DFT results

Compound  Case  Theory  Remark  Result
RhCl(CO)(a) → RhCl(a) + CO(a) on nitrogen-precovered rhodium (111) at 6.0 N nm⁻²  slab cell with a surface area of 1.01 nm²  optB88-vdW//rev-vdW-DF2  this method puts whole depositions too far uphill; the layer has a lower arrangement that the search missed  reaction energy E_rxn, non-interacting separate adsorbates -0.04 eV
cleavage of bromine from surface-bound SiBrCl, with SiCl and Br both staying adsorbed, on C54-TiSi2(111) terminated by silicon  -  r2SCAN+rVV10//rev-vdW-DF2  not checked against measurements  reaction energy E_rxn, non-interacting separate adsorbates 0.05 eV
bare Mo(110) slab  reaction [C5H7O2]* + Mo(NtBu)2(NMe2)2 → NMe2* + [C5H7O2]Mo(NtBu)2(NMe2)* (Mo(NtBu)2(NMe2)2 = bis(tert-butylimido)bis(dimethylamido)molybdenum) at a full inhibitor layer of acetylacetone (enol) (bound by Hacac → C5H7O2* + ½ H2; 3.3 per nm²), less one molecule per cell,, in-plane cell area 1.54 nm²  r2SCAN+rVV10  not checked against measurements  reaction energy to the adsorbed products, relative to the separated reactants -0.01 eV
the reaction SiF* + H* → HF* + Si* on Si-terminated TaSi2(10-12)  -  r2SCAN+rVV10//rev-vdW-DF2  not checked against measurements  reaction energy E_rxn, non-interacting separate adsorbates 1.80 eV
the reaction CH3CCH* → CH2CCH* + H* on Al/Ir-terminated IrAl(110)  -  r2SCAN+rVV10//rev-vdW-DF2  not checked against measurements  reaction energy E_rxn, non-interacting separate adsorbates -0.04 eV
H-transfer step from adsorbed CH3N(C)CH3 to the Cu(111) surface, CH3N(C)CH3* → CH3N(C)CH2* + H*  -  rev-vdW-DF2  not checked against measurements  reaction energy E_rxn, non-interacting separate adsorbates 1.12 eV
HCHO(ads) → HCO(ads) + H(ads) on NiSi(010) (Ni/Si termination, b < a < c)  -  r2SCAN+rVV10//rev-vdW-DF2  not checked against measurements  reaction energy E_rxn, non-interacting separate adsorbates 0.24 eV
amorphous HfO2 with 6.7×10¹⁴ OH/cm²  reaction O-H* + PH3 → O-PH2* + H2, in-plane cell area 1.19 nm²  optB88-vdW//r2SCAN+rVV10  not checked against measurements; one patch of a glass that a learned potential made  reaction energy to the adsorbed products, relative to the separated reactants -0.11 eV; reaction energy between isolated reactants and isolated products -0.01 eV; desorption energy E_des of the gas-phase product 0.10 eV
methylated a-SiO2 slab modeling SiOCH, bearing 2.8 Si-CH3 groups and 1.4 OH groups per nm²  reaction O-H* + GeH4 → O-GeH3* + H2, in-plane cell area 1.45 nm²  HSE06-D3(BJ)//r2SCAN+rVV10  not checked against measurements; one patch of a glass that a learned potential made; the slab may have a lower form  reaction energy to the adsorbed products, relative to the separated reactants -0.36 eV; reaction energy between isolated reactants and isolated products -0.28 eV; desorption energy E_des of the gas-phase product 0.08 eV
otherwise H-covered Si(001) with a (2×1) reconstruction  reaction Cl* + H* → HCl(g) (recombinative desorption) at facing atoms of two dimer rows (Si-Cl and Si-H), in-plane supercell area 2.36 nm²  ωB97M-V//r2SCAN+rVV10  not checked against measurements  net reaction energy to the desorbed, separated products 3.54 eV
the reaction CH3N(CH)CH2* → CH3N(CH)CH* + H* on Ni(111)  -  optB88-vdW//rev-vdW-DF2  not checked against measurements  reaction energy E_rxn, non-interacting separate adsorbates -0.05 eV
the reaction TiBr4* + Si* → TiBr3* + SiBr* on Si-terminated TiSi(210) (axes b < c < a)  -  RPBE//rev-vdW-DF2  this method puts whole depositions too far uphill  reaction energy E_rxn, non-interacting separate adsorbates -0.23 eV
the reaction Ru(EtCp)* + O* → Ru(cyclo[C(CHCH3)CHCHCHCH])* + OH* on Ru(10-11)  -  RPBE//rev-vdW-DF2  this method puts whole depositions too far uphill  reaction energy E_rxn, non-interacting separate adsorbates 0.75 eV
OSG network (SiCOH) of composition Si32C16O48H32 whose bridging units are 25% CH2  reaction Si-O + HBr → Si-Br + H-O of one molecule with one Si-O bond, one site picked for a low-lying TS, d(Si–O) = 1.63 Å, ∠Si–O–Si = 130°, attacked Si bound to 3 O + 1 C, leaving O to 2 Si  PBE0-D3(BJ) on r2SCAN+rVV10 geometries  the same calculation in r2SCAN+rVV10 missed its lab check on reaction energies; the glass is a bond-switching model; the attacked bond doesn't fully break  product-state energy with the free molecule plus empty glass as the zero of energy (negative = more stable) 0.51 eV
reaction Ta(N(CH3)2)3(NH2)* → Ta(N(CH3)2)3* + NH2* on N-terminated ε-TaN(10-11)  -  r2SCAN+rVV10//rev-vdW-DF2  this method puts whole depositions too far uphill  reaction energy E_rxn, non-interacting separate adsorbates -0.50 eV
reaction Al(C2H5)2(Cp)* → Al(C2H5)(Cp)* + C2H5* on Al-terminated θ-CuAl2(001)  -  optB88-vdW//rev-vdW-DF2  this method puts whole depositions too far uphill; a bond is so stretched that an adsorbate may be little more than its pieces  reaction energy E_rxn, non-interacting separate adsorbates -0.44 eV